PBE gives a trigonal InGaPAs(11$\bar{2}$0) slab (P3m1) (8.1 Å slab) (remark: doubtful: it includes the strain energy of another functional's geometry) a surface energy σ of 0.48 J/m2.
SevenNet-l3i5 (machine-learned potential) predicts that a β-gallium oxide(001) slab (C2/m) (5.6 Å slab) has a surface energy σ of 0.67 J/m2.
LDA gives the (110) surface of Au (Fm-3m) (17.2 Å film) a surface energy σ of 1.43 J/m2. In experiments on Au (Fm-3m), the mean surface energy is 1.4 J/m² (solid-vapor).
PBEsol+D3(BJ) predicts that an orthorhombic Ga$_3$Al$_2$P$_2$As$_3$(100) slab (Imm2) (6.0 Å slab) (remark: doubtful: it includes the strain energy of another functional's geometry) has a surface energy σ of 1.10 J/m2.
r2SCAN predicts that an orthorhombic Cu$_2$NiSn(001) slab (Cmcm) (8.7 Å slab) (remark: doubtful: it includes the strain energy of another functional's geometry) has a surface energy σ of 1.20 J/m2.
PBEsol gives a monoclinic zinc germanium nitride(010) slab (P2$_1$/c) (15.9 Å slab) a surface energy σ of 1.44 J/m2.
PET-MAD-S 1.6 (machine-learned potential) predicts that a tetragonal Ca$_2$Au$_2$Pb(100) slab (P4/mbm) (7.8 Å slab) has a surface energy σ of 0.81 J/m2.
r2SCAN gives a monoclinic Ag$_4$SeTe(010) slab (Pc) (4.3 Å slab) a surface energy σ of 0.33 J/m2.
PBEsol predicts that the (11-20) surface of delafossite AgAlO2 (R-3m) (5.8 Å film) has a surface energy σ of 1.29 J/m2.
PBE predicts that the (010) surface of Al6AsP2Sb3 (Cm) (6.2 Å film) (remark: doubtful: it includes the strain energy of another functional's geometry) has a surface energy σ of 0.65 J/m2.
SevenNet-l3i5 (machine-learned potential) predicts that the (010) surface of HfSnO4 (Pnc2) (9.8 Å film) has a surface energy σ of 1.70 J/m2.
PBE predicts that a cubic niobium(001) slab (Im$\bar{3}$m) (11.6 Å slab) has a surface energy σ of 2.37 J/m2. Experiment gives Nb (Im-3m) a mean surface energy of 2.1 J/m² (high temperature, printed temperature unit doubtful).
PBE gives the (11-20) surface of GaAlNAs (P3m1) (3.6 Å film) (remark: doubtful: it includes the strain energy of another functional's geometry) a surface energy σ of 0.10 J/m2.
PBE predicts that a rhombohedral BaHfCCl(11$\bar{2}$0) slab (R3m) (5.4 Å slab) has a surface energy σ of 0.53 J/m2.
LDA predicts that a hexagonal aluminum diboride(11$\bar{2}$0) slab (P6/mmm) (9.0 Å slab) (remark: doubtful: it includes the strain energy of another functional's geometry) has a surface energy σ of 2.49 J/m2.
LDA gives the (10-11) surface of OsPt4 (R-3m) (7.1 Å film) (remark: doubtful: it includes the strain energy of another functional's geometry) a surface energy σ of 2.77 J/m2.
PBEsol predicts that the (010) surface of TiW4 (Fmmm) (6.7 Å film) has a surface energy σ of 3.36 J/m2.
optB86b-vdW gives a (010) slab of orthorhombic HfNbO₄ (#59) (7.2 Å slab) (remark: doubtful: it includes the strain energy of another functional's geometry) a surface energy σ of 1.09 J/m2.
PET-OMat-S (machine-learned potential) predicts that the (0001) surface of Pt2Rh (P-3m1) (6.8 Å film) has a surface energy σ of 1.35 J/m2.
r2SCAN predicts that a rhombohedral FeCoSi$_4$(11$\bar{2}$0) slab (R$\bar{3}$m) (5.7 Å slab) (remark: doubtful) has a surface energy σ of 1.78 J/m2.
PBE predicts that a CsCl-type LuAu(110) slab (5.0 Å slab) has a surface energy σ of 1.01 J/m2.
RPBE predicts that an orthorhombic TaW(010) slab (Cmmm) (11.6 Å slab) (remark: doubtful: it includes the strain energy of another functional's geometry) has a surface energy σ of 2.54 J/m2.
PBE predicts that a rhombohedral rhodium(III) oxide(0001) slab (R$\bar{3}$c) (9.4 Å slab) has a surface energy σ of 1.15 J/m2.
PBE predicts that the (110) surface of Fe2CoNi2 (I4/mmm) (7.0 Å film) (remark: doubtful: it includes the strain energy of another functional's geometry) has a surface energy σ of 2.54 J/m2.
PET-MAD-S 1.6 (machine-learned potential) gives a monoclinic AgCuF$_4$(001) slab (P2$_1$/c) (10.6 Å slab) a surface energy σ of 0.23 J/m2.
MACE-MPA-0 (machine-learned potential) gives a trigonal MgCdZn$_2$O$_4$(11$\bar{2}$0) slab (P3m1) (8.3 Å slab) a surface energy σ of 0.85 J/m2.
SevenNet-0+D3(BJ) (machine-learned potential) predicts that a rock-salt lithium chloride(110) slab (3.6 Å slab) has a surface energy σ of 0.44 J/m2.
PBEsol gives a marcasite-type chromium diantimonide(001) slab (7.8 Å slab) (remark: not the ground state) a surface energy σ of 0.99 J/m2.
PET-MAD-S 1.6 (machine-learned potential) gives a rock-salt sodium hydride(001) slab (12.0 Å slab) a surface energy σ of 0.28 J/m2.
PBEsol predicts that an orthorhombic zirconia(010) slab (Pnma) (8.0 Å slab) has a surface energy σ of 0.61 J/m2. In experiments on ZrO2 (monoclinic, P21/c), the mean surface energy is 3.4 J/m² (surface enthalpy, anhydrous surface, averaged over facets, calorimetry on nanoparticles).
PBEsol predicts that a rhombohedral WSiC$_2$(11$\bar{2}$0) slab (R3m) (4.6 Å slab) has a surface energy σ of 2.16 J/m2.
PBE predicts that an orthorhombic Pd$_2$GeSi(100) slab (Pmn2$_1$) (5.2 Å slab) has a surface energy σ of 1.14 J/m2.